Calculations on a magnesium dopant on a silicon site next to a nitrogen dopant on an oxygen site in quartz (SiO2) (P3221, No. 154) (charge +1, spin 1, about C1 symmetry, nucleus: O with 1 Si at 1.57 Å and 1 Mg at 1.84 Å, 2.86 Å from the atom with the most spin) with hybrid DFT (HSE06) yield a ¹⁷O Fermi contact term of -1.07 MHz, an anisotropic ¹⁷O hyperfine coupling constant b (A∥ = a + 2b) of -1.53 MHz, a ¹⁷O nuclear quadrupole coupling e²Qq/h of -2.50 MHz, an asymmetry parameter η of 0.29, a spin density integrated over the atom's Voronoi cell of 0.016 electrons and a p-orbital spin population in the atom's PAW sphere of 0.013 electrons.